DFT results

Within OFR2, tetragonal Mn-Fe-Al compound Mn2Fe3Al (space group P4/mmm) (remark: doubtful: it includes the strain energy of another functional's geometry) is found to have a formation energy per atom of -0.1 eV atom⁻¹.

Within DFT (LDA), trigonal strontium titanium aluminum oxide (Sr3TiAl2O9) (space group P-3m1) (remark: doubtful: it includes the strain energy of another functional's geometry) is found to have a formation energy per atom of -3.2 eV atom⁻¹.

orthorhombic Ag2Co2Ca3SrN2 (space group Fmmm) was studied in SevenNet-0 (machine-learned potential), where its formation energy per atom equals -0.4 eV atom⁻¹.

Within r2SCAN+rVV10, filled skutterudite Ru4EuSb12 is found to have a formation energy per atom of -0.4 eV atom⁻¹.

tetragonal Cd-Ti-Ga compound CdTiGa2 (space group P4/mmm) was studied in DFT-HSE06, where its formation energy per atom equals -0.2 eV atom⁻¹.

Within MS-B86bl, tetragonal titanium germanide (Ti2Ge) (space group I4/mcm) is found to have a formation energy per atom of -0.6 eV atom⁻¹.

tetragonal gold copper silicide (Au3Cu4Si) (space group P4/mmm) was studied in DFT-r2SCAN, where its formation energy per atom equals 0.0 eV atom⁻¹.

hexagonal HfSSe (space group P63mc) was studied in rev-vdW-DF2, where its formation energy per atom equals -1.5 eV atom⁻¹.